crystal  space group  method  remark  result
Ta3OsRu2Fe3Zn3  Imm2, No. 44  PET-OMat-S (machine-learned potential)  -  G_Hill 78.32 GPa; modulus of elasticity (Hill average) 208.1 GPa; frequency of the highest optical mode at Γ in the computed cell 236.8 cm^-1; mixing energy relative to TaRuFeZn and TaOsFeZn in the F-43m structure -0.736 meV/atom; isotropic Poisson ratio (VRH) 0.329; polycrystalline longitudinal sound velocity 4.906 km s⁻¹
Li2YSbSe4  P2/m, No. 10  PET-OMAD-S (machine-learned potential)  -  G_Hill 25.68 GPa; modulus of elasticity (Hill average) 63.67 GPa; frequency of the highest optical mode at Γ in the computed cell 265.8 cm^-1; isotropic Poisson ratio (VRH) 0.240; polycrystalline longitudinal sound velocity 3.866 km s⁻¹; vt (polycrystal) 2.262 km s⁻¹
SrScAg2  P4/mmm, No. 123  PET-OMAD-S (machine-learned potential)  -  G_Hill 23.69 GPa; modulus of elasticity (Hill average) 61.33 GPa; elastic tensor component C11 73.15 GPa; elastic tensor component C12 40.05 GPa; elastic tensor component C13 33.07 GPa; elastic tensor component C33 88.84 GPa
Pb4Cd2S3Se3  C2/m, No. 12  PET-OMat-S (machine-learned potential)  -  G_Hill 21.42 GPa; modulus of elasticity (Hill average) 56.49 GPa; isotropic Poisson ratio (VRH) 0.319; polycrystalline longitudinal sound velocity 3.329 km s⁻¹; vt (polycrystal) 1.717 km s⁻¹; ΘD (elastic) 192.2 K
LaV2CoIr  Cmcm, No. 63  MACE-MPA-0 (machine-learned potential)  doubtful: it relaxed to a cell whose proportions differ from the given one's by over 8%  G_Hill 33.04 GPa; modulus of elasticity (Hill average) 89.49 GPa; isotropic Poisson ratio (VRH) 0.354; polycrystalline longitudinal sound velocity 3.995 km s⁻¹; vt (polycrystal) 1.897 km s⁻¹; ΘD (elastic) 243.3 K
In2GaP2Bi  Cm  PET-OMat-S (machine-learned potential)  -  G_Hill 22.41 GPa; modulus of elasticity (Hill average) 58.20 GPa; isotropic Poisson ratio (VRH) 0.299; polycrystalline longitudinal sound velocity 3.736 km s⁻¹; vt (polycrystal) 2.001 km s⁻¹; ΘD (elastic) 218.6 K
CdHg2ZnSTe3  Amm2, No. 38  Stillinger-Weber (force field)  -  G_Hill 16.52 GPa; modulus of elasticity (Hill average) 44.55 GPa; frequency of the highest optical mode at Γ in the computed cell 380.7 cm^-1; mixing energy relative to Cd3ZnSTe3 and Hg3ZnSTe3 in the Amm2 structure 3.774 meV/atom; isotropic Poisson ratio (VRH) 0.348; polycrystalline longitudinal sound velocity 3.201 km s⁻¹
BaSr3AsSe2I  Pm  PET-OMat-S+D3(BJ) (machine-learned potential)  -  G_Hill 23.14 GPa; modulus of elasticity (Hill average) 57.40 GPa; frequency of the highest optical mode at Γ in the computed cell 160.9 cm^-1; mixing energy relative to Ba4AsSe2I and Sr4AsSe2I in the P2/m structure 8.965 meV/atom; isotropic Poisson ratio (VRH) 0.240; polycrystalline longitudinal sound velocity 3.798 km s⁻¹